{"compound": "Al on Si's site in a stack of amorphous SiO2 between Ru(0001) electrodes with 1.1 more O per nm²", "system": "in amorphous SiO2, 5.0 Å from the outermost electrode layer at interface 1, site with 4 O nearest neighbours, areal density 10.5×10¹³ cm⁻²", "method": "LAK", "remark": "one site in one model; includes another atom's leaving its site", "Bader charge transfer from defect to electrode, in electrons gained by the electrode": -0.67, "Bader charge of the Al atom [e]": 2.58}
{"compound": "gaseous CH2I2⁻", "system": "doublet, in loosely held pieces, anion of: diiodomethane", "method": "ωB97X-D3(BJ)", "shortest C–H distance [Å]": 1.079, "shortest C–I distance [Å]": 2.039}
{"compound": "2L α-In2Se3 (tetrahedral sides inward, AcBbA/BcCaB → AcBbA/CaAbC sliding)", "system": "ε_xx = ε_yy = -2%, atomic planes listed from the bottom, A/B/C for anions and a/b/c for cations", "method": "r2SCAN+rVV10", "remark": "not checked against measurements; a layer's own planes slip at some shifts, so it may keep its form only by symmetry", "fixed lattice constant (a = (1 + ε)a_monolayer at the applied strain ε) [Å]": 3.947, "Δ(V_vac,top − V_vac,bottom) [mV]": 11.9, "2D switchable OOP polarization (half the absolute change in dipole moment per area) [pC/m]": 0.053, "interlayer binding energy [meV/Å^2]": 15.30, "ideal interlayer shear strength [MPa]": 284}
{"compound": "bare Co(0001)", "system": "reaction Ru(EtCp)2 → C14H17Ru* + H* (by C-H scission; Ru(EtCp)2 = bis(ethylcyclopentadienyl)ruthenium) at a full inhibitor layer of acetylacetone (enol) (bound by Hacac → C5H7O2* + ½ H2; 2.7 per nm²), less one molecule per cell,, 1.47 nm² cell, gas at 10 Pa", "method": "transition-state theory on rev-vdW-DF2//r2SCAN+rVV10", "remark": "not checked against measurements; an unconfirmed saddle; assumes that the H is carried off; the inhibitors move aside, over an unknown barrier; with estimated vibrations", "log10(net TOF / s⁻¹) at 150 °C, without competing reactions": 0.5, "log10(net TOF / s⁻¹) at 250 °C, without competing reactions": 0.1, "log10(net TOF / s⁻¹) at 350 °C, without competing reactions": -0.1}